LDA gives LaNi2Ga (R-3m) (remark: doubtful: it includes the strain energy of another functional's geometry) a formation energy of -0.48 eV/atom. PET-OMat-S (machine-learned potential) gives ordered CsMg0.5Cd0.5Sb0.75As0.25 (Fmm2) a transverse speed of sound in a polycrystal of 1.536 km/s and an elastic Debye temperature of 152.3 K.